When BaZrAs2O8 (C2/m) is calculated with r²SCAN, the energy of formation is -2.40 eV/atom.